At the LDA level, a (11-20)-oriented surface of SnC (tin carbide) (space group P3m1, No. 156) (3.6 Å thick) shows a computed lowest direct bandgap of 0.356 eV.

At the HSE06@PBE level, a (010)-oriented surface of InAl2Sb3 (indium aluminum antimonide) (space group Imm2, No. 44) (20.2 Å thick) shows a computed lowest direct bandgap of 1.608 eV.